{"formula": "Hf3 Mn2 Pd1", "sg": "P4/mmm", "xc": "HSE06", "computed band gap [eV]": 0.0}
{"formula": "SrHfO3 (strontium hafnate)", "sg": "Cmcm", "case": "Cd-on-Sr substitution (Cd_Sr) (8-fold site), site fraction 1/8", "xc": "HSE06", "remark": "doubtful: the cell's symmetry or starting geometry may have kept it from a lower structure", "energy of substitution [eV]": 5.0}
{"formula": "Re1 Se4 W1", "case": "2D sheet", "xc": "r2SCAN", "average distance from each atom to its closest neighbor [Å]": 2.513, "vertical height h between the lowest and highest atoms [Å]": 3.528, "cell parameter a [Å]": 3.261, "lattice constant b [Å]": 5.793, "mean separation ⟨d⟩ between selenium and its 3 closest neighbors [Å]": 2.537}
{"formula": "Mo1 Ta2", "sg": "I4/mmm", "case": "(110) surface, d_slab = 9.1 Å", "xc": "rMS-RPBEl", "remark": "doubtful: it includes the strain energy of another functional's geometry", "surface energy [J/m^2]": 2.6}
{"formula": "Au1 Pd2 Sn4", "sg": "R-3m", "case": "(10-11) surface, d_slab = 3.7 Å", "xc": "r2SCAN", "work function [eV]": 4.4}
{"formula": "Au1 Ga3 Ti4", "sg": "P4/mmm", "xc": "MACE-MPA-0 (machine-learned potential)", "mean atomic volume [Å^3/atom]": 16}
{"formula": "Ag1 As3 Sn2", "sg": "Cc", "case": "(010) surface, d_slab = 6.4 Å", "xc": "HISS", "remark": "doubtful: the gap is so narrow that the bands may be crossed or inverted", "computed lowest direct bandgap [eV]": 0.667}
{"formula": "Fe4 Mn1 Ni5", "sg": "P4/m", "case": "(110) surface, d_slab = 11.7 Å", "xc": "PBEsol", "DOS within ~0.2 eV of EF [states/eV per atom]": 0.951, "spin polarization around the Fermi energy [%]": -23.82, "maximum spin magnetic moment on a single atom [Bohr magnetons]": 3.095}
{"formula": "Cd2 Sr1", "case": "film with its surfaces parallel to the (110) planes, roughly 11 Å in thickness, outermost Cd sites occupied by Zn", "xc": "HSE12", "work function [eV]": 3.1}
{"formula": "Ba3 Ni1 S4", "sg": "R-3c", "xc": "PBEsol+U", "magnetic moment per atom [μB per atom]": 0.2}
{"formula": "Cd3 Se2 Te2 Zn1", "sg": "Pmm2", "case": "neutral Cd antisite on the Te site (Cd_Te) (next to 4 Cd), 32-atom supercell, referenced to the pure elements", "xc": "PBEsol", "defect formation enthalpy ΔHf [eV]": 2.4}
{"formula": "aluminate sodalite Cd4Al6O12Te", "xc": "r2SCAN", "computed widest gap in the density of states around EF [eV]": 3.127, "computed HOMO-LUMO energy gap ΔEHL [eV]": 3.127}
{"formula": "Pd4 Ti4 Zn1", "sg": "I4/mmm", "xc": "PBEsol", "lowest zone-center optical phonon frequency (negative if imaginary) [cm^-1]": 86.89}
{"formula": "Al4 Nb1 Ni2 Ta1", "sg": "Cm", "case": "(010) surface, d_slab = 3.8 Å", "xc": "BEEF-vdW", "work function [eV]": 4.4}
{"formula": "Ba2 Cu1 P1 Pd6", "sg": "R-3m", "case": "(11-20) surface, d_slab = 10.2 Å", "xc": "LDA", "DOS within ~0.2 eV of EF [states/eV per atom]": 0.445}
{"formula": "Rh1 Sn4", "sg": "Ccce", "case": "(110) surface, d_slab = 8.3 Å", "xc": "LDA", "work function [eV]": 4.5}